DFT results

Within rev-vdW-DF2, Si incorporated on the S sublattice in 2H-niobium(IV) sulfide (sublattice concentration 1/16) is found to have a DOS within ~0.4 eV of E_F of 0.486 states/eV per atom.
B2HgO6Sn (R-3) was studied in HSEsol, where its V/N equals 10.8 Å³/atom.